Calculated properties

Crystal & Space group & Case & Functional & Remark & Result \\
\hline
orthorhombic NiGe & Pnma & +3% biaxial strain in the (001) plane & DFT (PBEsol) & - & density of states within about 0.2 eV of the Fermi energy 0.281 states/eV per atom; strain energy Es 15.64 meV per atom; average in-plane stress (σxx + σyy)/2 (tensile > 0) 6.031 GPa \\
orthorhombic Ta2W & Fmmm & uniaxial [100] strain of +0.75% & DFT (PBEsol) & - & density of states within about 0.2 eV of the Fermi energy 0.912 states/eV per atom; Fermi velocity averaged over the Fermi surface 5.680 10⁵ m/s; strain energy Es 0.657 meV per atom; tension-positive uniaxial stress 1.671 GPa \\
cubic V6CoNi & Pm-3 & uniaxial [001] strain of +2% & DFT (PBE) & - & density of states within about 0.2 eV of the Fermi energy 1.051 states/eV per atom \\
orthorhombic ordered Zr0.5Ti0.5Si & Pmc21 & uniaxial [001] strain of -0.5% & DFT (PBEsol) & - & density of states within about 0.2 eV of the Fermi energy 0.290 states/eV per atom; strain energy Es 0.237 meV per atom; tension-positive uniaxial stress -0.888 GPa \\
tetragonal InFeSe2 & I4/mcm & - & DFT-LDA & doubtful & density of states within about 0.2 eV of the Fermi energy 0.919 states/eV per atom \\
HfTiW2Mo2 & Imm2 & - & LAK & - & density of states within about 0.2 eV of the Fermi energy 0.415 states/eV per atom \\
hexagonal TiAl & P-6m2 & - & DFT (r2SCAN) & - & density of states within about 0.2 eV of the Fermi energy 1.157 states/eV per atom; Fermi velocity averaged over the Fermi surface 3.192 10⁵ m/s \\
hexagonal WPCl & P-6m2 & at p = 0.5 GPa & DFT-LDA & - & density of states within about 0.2 eV of the Fermi energy 0.633 states/eV per atom \\
orthorhombic Cu3Co & Pmm2 & - & rSCAN & - & density of states within about 0.2 eV of the Fermi energy 0.486 states/eV per atom; Fermi velocity averaged over the Fermi surface 4.500 10⁵ m/s; degree of spin polarisation around EF -42.46 %; maximum local spin moment 1.871 μ_B \\
hexagonal VB2 & - & - & DFT (r2SCAN) & - & density of states within about 0.2 eV of the Fermi energy 0.381 states/eV per atom; Fermi velocity averaged over the Fermi surface 5.106 10⁵ m/s \\
tetragonal Sr2TiRuO6 & P4/mmm & uniaxial [100] strain of +3% & DFT (PBE) & - & density of states within about 0.2 eV of the Fermi energy 0.369 states/eV per atom; strain energy Es 7.355 meV per atom; tension-positive uniaxial stress 6.639 GPa \\
tetragonal BaCu3Ga4 & P4/mmm & - & DFT (PBE) & - & density of states within about 0.2 eV of the Fermi energy 0.450 states/eV per atom \\
hexagonal SnSeTe & P-6m2 & - & DFT (PBEsol) & - & density of states within about 0.2 eV of the Fermi energy 0.571 states/eV per atom \\
SrVSb2 & I4/mmm & +0.5% biaxial strain in the (110) plane & DFT (PBEsol) & - & density of states within about 0.2 eV of the Fermi energy 0.667 states/eV per atom; maximum local spin moment 1.285 μ_B; strain energy Es 0.221 meV per atom; average in-plane stress (σxx + σyy)/2 (tensile > 0) 0.398 GPa \\
trigonal MoIr & P-3m1 & - & DFT (PBEsol) & - & density of states within about 0.2 eV of the Fermi energy 0.796 states/eV per atom; Fermi velocity averaged over the Fermi surface 4.826 10⁵ m/s; intraband plasma frequency ωp (isotropic average) 6.467 eV; ħω_p,ab 7.123 eV; ħω_p,c 4.897 eV; ρ × λ (directional average) 7.027 10⁻¹⁶ Ω m² \\
orthorhombic Ti2NBr & Pmm2 & (001) biaxial strain, ε∥ = +1.5%, ε⊥ = 0 & rev-vdW-DF2 & - & density of states within about 0.2 eV of the Fermi energy 0.586 states/eV per atom; Fermi velocity averaged over the Fermi surface 2.148 10⁵ m/s \\
cubic Laves phase LuAl2 & Fd-3m & in the unit cell of ScAl2 & DFT (PBE) & - & density of states within about 0.2 eV of the Fermi energy 0.579 states/eV per atom; GH 75.43 GPa; isotropic Young's modulus in the Voigt–Reuss–Hill (VRH) scheme 183.4 GPa; elastic tensor component C11 222.1 GPa; elastic tensor component C12 50.26 GPa; elastic tensor component C44 69.14 GPa \\
alpha-Cr & - & - & DFT (PBE) & doubtful & density of states within about 0.2 eV of the Fermi energy 0.706 states/eV per atom; Fermi velocity averaged over the Fermi surface 5.179 10⁵ m/s \\
Zr & Ibam & - & DFT (PBE) & - & density of states within about 0.2 eV of the Fermi energy 1.044 states/eV per atom \\
In4Te3 & R-3m & - & DFT-LDA & - & density of states within about 0.2 eV of the Fermi energy 0.473 states/eV per atom \\
tetragonal MnFePdNi5 & P4/mmm & - & DFT (PBE) & - & density of states within about 0.2 eV of the Fermi energy 0.690 states/eV per atom; degree of spin polarisation around EF -45.54 %; maximum local spin moment 3.437 μ_B \\
orthorhombic ScB3N4 & Pmm2 & - & DFT-LDA & - & density of states within about 0.2 eV of the Fermi energy 0.150 states/eV per atom \\
hexagonal ordered Ta0.5Nb0.5C & P-6m2 & - & DFT-LDA & - & density of states within about 0.2 eV of the Fermi energy 0.435 states/eV per atom; Fermi velocity averaged over the Fermi surface 6.157 10⁵ m/s \\
cubic Ru2NiAl & Fm-3m & at p = 4 GPa & DFT (PBEsol) & - & density of states within about 0.2 eV of the Fermi energy 1.107 states/eV per atom; Fermi velocity averaged over the Fermi surface 2.815 10⁵ m/s \\
orthorhombic SiWO4 & Cmmm & - & DFT (PBE) & - & density of states within about 0.2 eV of the Fermi energy 0.251 states/eV per atom \\
orthorhombic NiWMo2 & Cmm2 & uniaxial [100] strain of +0.8% & DFT (r2SCAN) & - & density of states within about 0.2 eV of the Fermi energy 0.739 states/eV per atom; Fermi velocity averaged over the Fermi surface 4.753 10⁵ m/s \\
tetragonal TiBiAl2O6 & P4/mmm & - & DFT (PBEsol) & - & density of states within about 0.2 eV of the Fermi energy 0.280 states/eV per atom; degree of spin polarisation around EF 99.82 %; maximum local spin moment 0.984 μ_B \\
trigonal Si3CSn2 & P3m1 & (0001) in-plane biaxial strain of +3% & SCAN & doubtful: the average over energy may be far from the value at the Fermi level itself, and can even change the other way & density of states within about 0.2 eV of the Fermi energy 0.078 states/eV per atom \\
trigonal SnMoTe4 & P3m1 & - & r²SCAN+rVV10 & - & density of states within about 0.2 eV of the Fermi energy 0.548 states/eV per atom \\
tetragonal WAs2 & I4/mmm & - & DFT (PBEsol) & - & density of states within about 0.2 eV of the Fermi energy 0.641 states/eV per atom; Fermi velocity averaged over the Fermi surface 5.755 10⁵ m/s \\
trigonal Ag7In3 & P3m1 & - & LDA (VWN) & - & density of states within about 0.2 eV of the Fermi energy 0.349 states/eV per atom \\
tetragonal PdAuPb4 & I422 & (001) in-plane biaxial strain of -1.2% & DFT (r2SCAN) & - & density of states within about 0.2 eV of the Fermi energy 0.415 states/eV per atom; average in-plane stress (σxx + σyy)/2 (tensile > 0) -0.878 GPa \\